Calculated properties

When tetragonal PbVO2H (space group P4/mmm) is calculated with r2SCAN (remark: not the ground state), the lowest zone-center optical phonon frequency (negative if imaginary) is -125.1 cm⁻¹.

When wolframite-type ScTaO4 (space group P2/c) (+1.5% biaxial strain in the (010) plane) is calculated with HSE06, the lowest zone-center optical phonon frequency (negative if imaginary) is 114.8 cm⁻¹.

When cubic Pt7Pd (space group Fm-3m) is calculated with HSE06, the lowest zone-center optical phonon frequency (negative if imaginary) is 96.71 cm⁻¹.

When Au5Tl (space group Cmmm) is calculated with PBEsol, the lowest zone-center optical phonon frequency (negative if imaginary) is 39.93 cm⁻¹.

We ran r2SCAN on tetragonal MoRu3Ge2 (space group P4/mmm) and found that its lowest zone-center optical phonon frequency (negative if imaginary) is 94.34 cm⁻¹.

When BaMgAg2 (space group R-3m) is calculated with PBEsol, the lowest zone-center optical phonon frequency (negative if imaginary) is 64.62 cm⁻¹, the phonon-limited basal-plane resistivity at 300 K is 12.65 μΩ-cm, the 300 K lattice-scattering resistivity along c is 32.50 μΩ-cm, the λ is 0.339 and the electron mean free path (EMFP) at 300 K is 10.03 nm.

We ran PBEsol on tetragonal ScSF (space group P4/nmm) (cell parameters taken from YSF) and found that its lowest zone-center optical phonon frequency (negative if imaginary) is 42.05 cm⁻¹.

When hexagonal ZrAu3 (space group P6_3/mmc) is calculated with HSE06, the lowest zone-center optical phonon frequency (negative if imaginary) is 31.66 cm⁻¹.